[transition-state theory on r2SCAN+rVV10] alpha-cristobalite SiO2 (101) surface, single silanol coverage 4.9 /nm², reaction O-Mn(iPr-amd)* + H2O → O-Mn(OH)* + HiPr-amd (co-reactant's ligand exchange; following O-H* + Mn(iPr-amd)2 → O-Mn(iPr-amd)* + HiPr-amd; the grafted Mn is bonded to one O and one OH of the surface; iPr-amd = N,N'-diisopropylacetamidinato), cell cross-section 1.63 nm² parallel to the surface (remark: this method missed its lab check on barriers; a higher saddle may lie on the way; a lower path may exist; the products lie above the transition state; the saddle may be that of another motion): log10 of the gas-surface reaction rate in s⁻¹ per free site at a reactant gas pressure of 1 Torr and 100 °C = 4.9, log10 of the gas-surface reaction rate in s⁻¹ per free site at a reactant gas pressure of 1 Torr and 200 °C = 4.6, log10 of the gas-surface reaction rate in s⁻¹ per free site at a reactant gas pressure of 1 Torr and 300 °C = 4.3, log10 of the gas-surface reaction rate in s⁻¹ per free site at a reactant gas pressure of 1 Torr and 400 °C = 4.2, log₁₀ of the first-order rate constant for reaction from the adsorbed state, in s⁻¹, at 100 °C = 5.7, log₁₀ of the first-order rate constant for reaction from the adsorbed state, in s⁻¹, at 200 °C = 7.6